HSE06 on r2SCAN geometries run on W atom inserted into amorphous HfO2, net charge +2, Fermi energy at midgap, cell average over ground-state sites (remark: not checked against measurements; a learned potential made the glass) finished: E_sol vs. isolated W atom = -5.34 eV
ωB97M-V without VV10//ωB97X-D3(BJ) run on gaseous AsMe2(NEtMe), name: (ethylmethylamino)dimethylarsine finished: dipole moment μ = 0.90 D
PBEsol run on hexagonal cobalt (P63/mmc), mode I cleavage on (11-20), bulk interplanar distance at the cut d = 1.23 Å finished: unrelaxed E_sep (opening δ = 0.15 Å) = 0.170 J m⁻², unrelaxed E_sep (opening δ = 0.3 Å) = 0.574 J m⁻², unrelaxed E_sep (opening δ = 0.45 Å) = 1.097 J m⁻², unrelaxed E_sep (opening δ = 0.56 Å) = 1.509 J m⁻², unrelaxed E_sep (opening δ = 0.6 Å) = 1.659 J m⁻², unrelaxed E_sep (opening δ = 0.8 Å) = 2.387 J m⁻²
RPBE//r2SCAN+rVV10 run on hydroxylated monoclinic HfO2(-111), with 2.3 terminal OH and 2.3 bridging OH per nm², reaction O-H* + SiH(NMe2)3 → O-SiH(NMe2)2* + HNMe2 (first ligand exchange), 1.31 nm² cell (remark: r2SCAN+rVV10 missed its lab check on barriers; a higher saddle may lie on the way; includes a rearrangement after desorption) finished: overall barrier Eb (biggest climb from any state to a downstream state, up to and including desorption) = 1.98 eV
optB88-vdW//rev-vdW-DF2 run on Al(Me-amd)(CH3)2 adsorbed on Al-terminated θ-CuAl2(001), Me-amd: N,N'-dimethylacetamidinate (remark: the same calculation in rev-vdW-DF2 missed its lab check on binding energies; some starts fell apart, so it may be short-lived) finished: Gibbs free energy change on adsorption (harmonic) at 200 °C and 10 Pa = -0.23 eV, Gibbs free energy change on adsorption (harmonic) at 300 °C and 10 Pa = 0.13 eV
HSE06 on r2SCAN geometries run on cubic boron phosphide (F-43m), shear plane (111), shear direction [11-2], remaining stresses zero (remark: on a coarse k-mesh that may miss the band edges) finished: band gap at the r2SCAN maximum stress = 0.00 eV
r²SCAN run on 2H-molybdenum disulfide (P63/mmc), F substituting for S neighboring Re substituting for Mo, 2H, expt. lattice, 0 charge state finished: q_Bader(S) for one atom 2.3 Å from the defect center = -0.62 e, ⟨q_Bader⟩ over 2 Mo atoms at 2.3 Å from the defect centre = 1.37 e, ⟨q_Bader⟩ over 2 S atoms at 2.6 Å from the defect centre = -0.60 e, q_Bader(S) for one atom 3.3 Å from the defect center = -0.64 e, ⟨q_Bader⟩ over 2 Mo atoms at 3.4 Å from the defect centre = 1.27 e, ⟨q_Bader⟩ over 2 S atoms at 3.5 Å from the defect centre = -0.57 e
r²SCAN run on an α-In2Se3-type monolayer of Ga2SeTe2 (Se-Ga-Te-Ga-Te from the bottom), the polar form is the one with its fourfold metal below, in a form that is polar, but stacked as AbBaC, on the polar form's lattice (remark: not checked against measurements; rough, as the gap is nearly or fully closed; the gap closes away from the polar form, so it's sensitive to the k-mesh; the polar form is unstable) finished: ΔE relative to the polar phase = 0.45 meV per 5-atom cell
r²SCAN run on a-In–Ga–Zn–O with cation ratio In:Ga:Zn = 5:1:6, O atom (bonded to 1 In and 3 Zn; 3.18 Å from the defect) at interstitial H (charge -1; as a hydroxyl; nearest metals Zn at 2.5 Å, Zn at 2.6 Å, Ga at 2.7 Å, In at 2.7 Å and In at 2.8 Å) (remark: not checked against measurements; a learned potential made the glass; it may ionize in a larger cell; metals trap two of the electrons, and in HSE06 such forms are almost never as stable as charge +1; includes a lasting rearrangement of the glass; without the cell's charged background, about 0.2 eV higher per unit of positive charge; with the core hole its sign may differ) finished: ΔEB(O 1s, initial state) with respect to the pristine-film O average = 0.30 eV, ΔEB(O 1s, initial state) with respect to the same site in the defect-free cell = 0.01 eV
HISS run on regular Si-O bond near the interface of SiO2 on Si(001), 0.7 Å into the amorphous SiO2 from interface 1, total charge 0, reaction: among the atoms of Si-O + HCl, a step that breaks Cl-H and forms Si-Cl and O-H (remark: one path at one site in one model; a more direct path may be much lower; not checked against measurements) finished: forward activation energy = 1.75 eV, activation energy of the reverse reaction = 0.19 eV
RPBE//r2SCAN+rVV10 run on Ge(001)-(2×1) with all other surface sites capped by H, reaction H* + Br* → HBr(g) (recombinative desorption) at the two atoms of one dimer (Ge-H and Sn-Br), periodic surface cell, 2.56 nm² (remark: r2SCAN+rVV10 missed its lab check on barriers; no saddle was found) finished: activation energy = 1.47 eV
r2SCAN ΔSCF on r2SCAN+rVV10 geometries run on pristine (-111) facet of m-ZrO2, Si atom (bonded to 3 H and N; one of 2 alike) of intact adsorbed trisilylamine, adsorbed at a surface density of 0.75 × 10¹⁴ per cm² (remark: not checked against measurements; at best metastable, as a reacted form is lower) finished: Si 2p3/2 core-electron binding energy shift (ΔCEBE) relative to Si attached to 3 H and N in an isolated SiH3(NSi2H6) molecule = -1.25 eV, initial-state Si 2p3/2 CLS vs. Si bonded to 3 H and N in gas-phase SiH3(NSi2H6) = -0.05 eV, final-state part of the Si 2p3/2 binding-energy shift vs. Si bonded to 3 H and N in gas-phase SiH3(NSi2H6) = -1.20 eV
HSE06 on r2SCAN geometries run on InN (P63mc) with Si on 2.78% of the In sites (8.9×10²⁰ cm⁻³), periodic array of neutral dopants, at the undoped r2SCAN lattice, no spin-orbit coupling (remark: not checked against measurements) finished: EF − E_CBM = 1.564 eV
HSE06 on r2SCAN geometries run on a-In–Ga–Zn–O with cation ratio In:Ga:Zn = 5:1:3, In atom (bonded to 5 O and 1 H; to 5 O without the defect; 1.94 Å from the defect) at interstitial H (charge -1; as H on metal; nearest metals Zn at 1.7 Å, In at 1.9 Å, In at 2.7 Å, In at 3.3 Å and Ga at 3.3 Å) (remark: such values missed their lab check, which had only other elements; a learned potential made the glass; usually not the lowest form at this charge) finished: nuclear quadrupole interaction constant C_Q(¹¹⁵In) = 228 MHz
PBEsol on rescaled r2SCAN geometries run on trigonal Al3 Cu2 (P-3m1) (remark: not checked against measurements) finished: bulk Sharvin conductance per unit area in the [10-10] direction at 300 K = 0.591 ×10¹⁵ S/m²
r²SCAN run on orthorhombic titanium disilicide (Cmcm), vacancy-mediated Be diffusion, on the Si site, paired with a V_Si, axes a < c < b (remark: this method missed its lab check) finished: activation energy for diffusion with a frozen-in vacancy concentration = 1.43 eV
HSE06 on r2SCAN geometries run on amorphous In-Ga-Zn oxide (In:Ga:Zn = 1:3:6), Ga atom (bonded to 4 O; 3.60 Å from the defect) at an O vacancy (charge 0; the missing O was bonded to 1 Ga and 3 Zn; nearest metals Ga at 1.6 Å, Zn at 1.6 Å, Zn at 2.1 Å, Zn at 2.4 Å and Ga at 3.4 Å) (remark: such values missed their lab check; a learned potential made the glass) finished: ⁷¹Ga quadrupolar coupling constant C_Q = 18.3 MHz
r²SCAN run on zinc-blende ZnS (F-43m), Ga substituting for Zn (remark: this charge state isn't settled) finished: net atomic charge of Ga from Bader analysis, defect charge state +1 = 1.36 e, net atomic charge of Ga from Bader analysis, defect charge state -1 = 0.58 e
ωB97X-D3(BJ) run on gas-phase addition W((CH3)3CN)2(N(CH3)2)2 + SiH2Cl2 → W(SiH2ClNC(CH3)3)((CH3)3CN)(N(CH3)2)2Cl finished: entropy of reaction at 298 K and 1 bar = -222.1 J/(mol K), zero-point energy difference (products minus reactants) = 13.0 kJ/mol
r2SCAN+rVV10 run on centrosymmetric orthorhombic (Pbcn) HfO2 with Y dopants on 12.5% and W dopants on 6.25% of the metal sites, zero pressure, one Hf26Y4W2O64 SQS (remark: not checked against measurements) finished: energy relative to the polar orthorhombic Pca2_1 phase = 56.3 meV per formula unit
ωB97M-V//ωB97X-D3(BJ) run on the gas-phase protolysis Al(C2H5)2I + HI → Al(C2H5)I2 + C2H6 finished: enthalpy change of the reaction at 298 K = -149.6 kJ/mol, reaction Gibbs energy ΔrG at 100 °C and 1 bar = -152.4 kJ/mol, reaction Gibbs energy ΔrG at 200 °C and 1 bar = -153.1 kJ/mol, reaction Gibbs energy ΔrG at 300 °C and 1 bar = -153.6 kJ/mol, reaction Gibbs energy ΔrG at 400 °C and 1 bar = -153.9 kJ/mol
RPBE on r2SCAN geometries run on MoC (P-6m2), Ag migration by the vacancy mechanism, on Mo's site, paired with a vacancy of Mo (remark: not checked against measurements; activation energies built on it missed their lab check) finished: migration barrier within the (001) plane = 3.39 eV, upper bound on the migration barrier for three-dimensional diffusion = 3.56 eV, energy of the highest solute–vacancy exchange transition state above the lowest-energy solute–vacancy pair = 2.49 eV
ωB97X-D3(BJ) run on gaseous Mo(OH)4 finished: μ = 2.45 D
r2SCAN+rVV10 run on six-coordinate site of α-AlF3(01-12), reaction Al* + 3 F* + 3 H2(g) → Al vacancy + AlH3(g) + 3 HF(g) at a top Al atom (originally bonded to 6 F), 1.92 nm^2 surface supercell (remark: this method missed its lab check on which materials etch) finished: overall reaction energy per atom removed = 11.10 eV